TiVW2N2 (Imm2) by DFT-PBEsol → volume 11.3 Å³ per atom
tetragonal CsLiCdSe2 (I-4m2) by LAK → volume 29.8 Å³ per atom